SnNiRhHf (F-43m, #216), (110) facet, 9.0 Å thick film by r²SCAN → calculated band gap 0.00 eV
Na3H2I, slab model of the (100) surface, approximately 9 Å thick, indexed in the unit cell of the ordered structure by MS1 → calculated band gap 4.07 eV
SnBa2Te3 (P-3m1, #164) by HISS+SOC → calculated band gap 1.91 eV
HgMoNi2 (P4/mmm) by HSE06 → calculated band gap 0.00 eV
InLiS2 (Pna21, #33), (100) facet, 13.8 Å thick film by HSE06 → calculated band gap 2.79 eV [experiment: bulk InLiS2 (orthorhombic, Pna21): band gap 3.57 eV (direct)]
Hg2CdTe3 (Cc, #9), (010) facet, 13.8 Å thick film by N12 → calculated band gap 0.53 eV
CaCsBr3 (Cmcm, #63), (100) facet, 6.4 Å thick film by HSE06 → calculated band gap 4.17 eV
CaNi2Ga2 (I4/mmm), (100) surface, 8.1 Å film by HSE06 → calculated band gap 0.00 eV
Ru2YbSi2 (I4/mmm, #139), (100) facet, 6.2 Å thick film by HSE06 → calculated band gap 0.00 eV
VNiGa (P63/mmc), (10-10) surface, 10.7 Å film by HSE03 → calculated band gap 0.00 eV
HgCdSSe (P3m1, #156), (11-20) facet, 8.5 Å thick film by r²SCAN → calculated band gap 1.54 eV
NiRhMg4 (P4/mmm, #123), (110) facet, 8.8 Å thick film by HSEsol → calculated band gap 0.00 eV
MoW2Nb (Fm-3m, #225), (110) facet, 6.7 Å thick film by HSEsol+SOC → calculated band gap 0.00 eV
Sc2Ni6Si (P-3m1) by HSE06 → calculated band gap 0.00 eV
Na2Tl3Br5, (100) film, about 13 Å thick (on the ordered crystal's own axes), with Ag for the outermost Tl by HSE12+SOC → calculated band gap 3.77 eV
Sn4GeTe5 (R-3m, #166), (11-20) facet, 4.4 Å thick film by HSE06 → calculated band gap 1.00 eV